Simulation summary

When the reaction O-H* + SnI4 → O-SnI3* + HI (first ligand exchange) on α-cristobalite SiO2(101) surface with 4.9 single silanol groups/nm² (periodic cell with a 1.63 nm² cross section) is calculated with transition-state theory on HSE06-D3(BJ)//r2SCAN+rVV10 (remark: r2SCAN+rVV10 missed its lab check on barriers), the log10 surface reaction rate constant (s⁻¹, from the adsorbed state, 300 °C) is 1.1 and the log10 surface reaction rate constant (s⁻¹, from the adsorbed state, 400 °C) is 2.6.